Crystal  Space group  System  Functional  Remark  Mo defect site moment along the supercell's total magnetic moment [Bohr magnetons]
Au  Fm-3m  Mo on Au's site  DFT (PBEsol)  -  1.27
tetragonal moly disilicide  No. 139  $\mathrm{Mo_{Si}}$  DFT (PBEsol)  it's magnetic in only some functionals  0.00